First-principles data

Formula  Space group  Functional  Remark  Mixing enthalpy with respect to Cmcm LaPdGe2 and Cmcm LaPdSi2 [meV atom⁻¹]
LaPdSiGe  Amm2  optB88-vdW  doubtful: it includes the strain energy of another functional's geometry  11.19